crystal & symmetry & system & theory & remark & highest-frequency Γ mode without LO–TO splitting [cm-1] \\
\hline
MnP-type PtSi & - & +2.25% shear strain between [010] and [100] & PET-MAD-S 1.6 (machine-learned potential) & without LO-TO splitting & 382 \\
PbSe2 & I4/mcm & - & PET-MAD-S 1.6 (machine-learned potential) & without LO-TO splitting & 249 \\